Calculated properties

At the hybrid DFT (HSE06) level, an As vacancy near the interface of In0.5Ga0.5P strained in-plane to the GaAs(001) lattice (interface 1, 4.9 Å into GaAs, 4×Ga coordination) (remark: one site in one model; a metastable level; the defect moves or rebonds away from this site; not converged with the cell's size; this method missed its lab check) shows a trap energy ET − EV for the -2/-3 transition, with respect to the In0.5Ga0.5P valence band of 1.07 eV and a thermodynamic transition level (-2/-3), energy below the conduction band edge of In0.5Ga0.5P of 0.69 eV.